Task: estimate the r²SCAN result for the (10-12)[1-210] STGB in hcp Hf.
Answer: nearest-neighbour Hf–Hf spacing (minimum) 3.00 Å

Task: estimate the r²SCAN result for the (-212) twin boundary in monoclinic HfO2 (remark: may depend on the cell's size).
Answer: closest Hf-Hf contact distance 3.06 Å, minimum Hf-O distance 1.98 Å and closest O-O contact distance 2.42 Å

Task: estimate the rev-vdW-DF2 result for C15 HfZn2 in Fd-3m, no. 227.
Answer: shortest Hf-Hf interatomic distance 3.162 Å, minimum Hf-Zn distance 3.028 Å and shortest Zn-Zn interatomic distance 2.582 Å

Task: estimate the rev-vdW-DF2 result for c-Hf3N4.
Answer: shortest Hf-Hf interatomic distance 3.133 Å, minimum Hf-N distance 2.212 Å and shortest N-N interatomic distance 2.602 Å

Task: estimate the r²SCAN result for the Σ3 ATGB with boundary planes (22-1) and (001) and tilt axis [1-10] in cubic rock-salt HfN (remark: a lower structure may exist).
Answer: closest Hf-Hf contact distance 3.09 Å, minimum Hf-N distance 2.10 Å and closest N-N contact distance 2.76 Å